Calculated properties

Ni₂In₃ (101̄0) surface (P3̄m1, no. 164), 11.3-Å-thick slab; DFT-r2SCAN; electron work function 4.47 eV
MgLa2TiO6 (P21/c), (010) surface, 8.4 Å film; DFT-PBE (remark: doubtful: it includes the strain energy of another functional's geometry); surface formation energy 1.05 J/m^2
Mn₃Si (110) surface (Fm3̄m, no. 225), 7.9-Å-thick slab; DFT-PBEsol; electron work function 4.85 eV
alpha-quartz SiO2 (P3121), neutral O interstitial, 27-atom cell, O-rich; DFT-PBEsol; defect formation energy 2.01 eV
SnGeO₄ (001) surface (I4₁/a, no. 88), 10.7-Å-thick slab; DFT-r2SCAN; average distance from each atom to its closest neighbor 1.855 Å; slab thickness d between the centres of the outermost atoms 10.02 Å; shortest interatomic distance 1.784 Å
Al₄As₃P (P4̄3m, no. 215), neutral P vacancy, 32-atom host supercell, chemical potentials taken from the elemental phases; MACE-MPA-0 (machine-learned potential); defect formation energy 3.62 eV
RuNi2Si6 (Immm), neutral Si-on-Ni antisite, 36-atom cell, from the pure elements; PET-OMat-S (machine-learned potential); defect formation energy 2.46 eV
zinc blende HgSe (F4̄3m, no. 216), Cl on the Se site, site fraction 1/16; DFT (LDA) (remark: doubtful: it includes the strain energy of another functional's geometry); substitutional energy -0.30 eV
PtPdSi (P6̄2m, no. 189); DFT-PBEsol; electronic density of states near the Fermi level (within about 0.2 eV) 0.180 states/eV per atom; VRH shear modulus G 59.78 GPa; polycrystalline Young's modulus (Hill) 164.7 GPa; C11 300.4 GPa; C12 211.0 GPa; C13 195.2 GPa
In₂GaAs₃ (F222, no. 22); PET-MAD-S 1.6 (machine-learned potential); volume per atom 26.5 Å3/atom
GeSi₂ (Pm, no. 6), neutral Si vacancy (site 6 of 8), Si-rich case, periodic cell with 24 atoms; DFT (LDA) (remark: doubtful: it includes the strain energy of another functional's geometry); defect formation energy 2.71 eV
InGaS₃ (101̄0) surface (R32, no. 155), 7.4-Å-thick slab; HSE06@PBE; EA 4.78 eV
TiCu (Amm2), Zr substituting for Ti (site 3 of 3), 16.7% Zr; DFT-PBE; cell length a 4.479 Å; cell parameter along the b axis 2.800 Å; lattice parameter c 14.49 Å; average nearest-neighbor distance at the 12-coordinate dopant site 2.837 Å; ΔV_atom/V_atom 3.615 %
Cs₄Sn₃PbF₁₂ (Im3̄m, no. 229); SevenNet-0 (machine-learned potential); formation energy -2.47 eV atom⁻¹
Ge2ScSbTe5 (Cm), (010) surface, 8.9 Å film; DFT-PBEsol; EA 4.41 eV
beta-Si3N4 (P63/m), (0001) surface, 7.3 Å film; DFT-PBE; valence band maximum below the vacuum level 5.76 eV
Ge2N2O (Cmc21), (010) surface, 11.7 Å film; DFT-PBE; average distance from each atom to its closest neighbor 1.791 Å; slab thickness d between the centres of the outermost atoms 10.34 Å; shortest interatomic distance 1.733 Å
InGaAlBN4 (Pm); DFT (LDA) (remark: doubtful: it includes the strain energy of another functional's geometry); formation energy -0.76 eV atom⁻¹
defect chalcopyrite ZnIn₂Se₄, neutral In vacancy (site 1 of 2), 35-atom host supercell, chemical potentials taken from the elemental phases; DFT (LDA) (remark: doubtful: it includes the strain energy of another functional's geometry); defect formation energy 4.06 eV
Cd₃HgZn₄Se₈ (R3m, no. 160), neutral interstitial Cd, 32-atom host supercell, chemical potentials taken from the elemental phases; PBE+D3 (remark: doubtful: it includes the strain energy of another functional's geometry); defect formation energy 1.36 eV
Ba₂SrTi₃O₉ (P4mm, no. 99), neutral Ba vacancy (site 2 of 2), 30-atom host supercell, chemical potentials taken from the elemental phases; DFT-PBE; defect formation energy 8.52 eV
TaVN₂ (P6̄, no. 174); DFT-PBE; formation energy -1.05 eV atom⁻¹
HfTiO₄ (Pmn2₁, no. 31), neutral Ti vacancy, 24-atom host supercell, chemical potentials taken from the elemental phases; DFT-PBE; defect formation energy 15.26 eV
AlSi₂TaO₈ (I4̄m2, no. 119), neutral interstitial O, 24-atom host supercell, chemical potentials taken from the elemental phases; MACE-MPA-0 (machine-learned potential); defect formation energy 2.29 eV